First-principles data

amorphous indium tin zirconium oxide (In0.64Sn0.29Zr0.07O1.68) by DFT (r2SCAN) (remark: a learned potential made the glass) => static dielectric constant 16.7
amorphous Te-Ge-Si-Se (22 at.% Ge, 20 at.% Si and 7 at.% Se, balance Te) by DFT (r2SCAN) (remark: a learned potential made the glass) => static dielectric constant 14.4
amorphous Si57C25H9O9 at 2.462 g/cm³ by DFT (r2SCAN) (remark: a learned potential made the glass) => static dielectric constant 13.5
amorphous hafnium zirconium lanthanum oxide (Hf0.42Zr0.3La0.28O1.86) by DFT (r2SCAN) (remark: a learned potential made the glass) => static dielectric constant 21.5
amorphous Si61Al28B11 oxynitride with 45% N by DFT (r2SCAN) (remark: a learned potential made the glass) => static dielectric constant 6.71
amorphous Hf40Al20La20Zr20 oxide by DFT (r2SCAN) (remark: a learned potential made the glass) => static dielectric constant 19.6
amorphous tin gallium oxide (Sn0.68Ga0.32O1.84) by DFT (r2SCAN) (remark: a learned potential made the glass) => static dielectric constant 13.3
amorphous Ge30As27Te43 by DFT (r2SCAN) (remark: a learned potential made the glass) => static dielectric constant 21.0
amorphous Y50Si29Zr21 oxide by DFT (r2SCAN) (remark: a learned potential made the glass) => static dielectric constant 14.8
amorphous tantalum hafnium niobium magnesium oxide (Ta0.55Hf0.27Nb0.1Mg0.08O2.245) by DFT (r2SCAN) (remark: a learned potential made the glass) => static dielectric constant 18.8
amorphous zinc zirconium indium oxide (Zn0.65Zr0.25In0.1O1.3) by DFT (r2SCAN) (remark: a learned potential made the glass) => static dielectric constant 16.7
amorphous tin indium germanium oxide (Sn0.61In0.32Ge0.07O1.84) by DFT (r2SCAN) (remark: a learned potential made the glass) => static dielectric constant 15.4
amorphous Al54B34Si12 oxide by DFT (r2SCAN) (remark: a learned potential made the glass) => static dielectric constant 6.17
amorphous (Si0.35Zr0.15Te0.5)O2 by DFT (r2SCAN) (remark: a learned potential made the glass) => static dielectric constant 13.3
amorphous Se-Ge-As (22 at.% Ge and 20 at.% As, balance Se) by DFT (r2SCAN) (remark: a learned potential made the glass) => static dielectric constant 9.16
amorphous zinc aluminum oxide (Zn0.62Al0.38O1.19) by DFT (r2SCAN) (remark: a learned potential made the glass) => static dielectric constant 9.95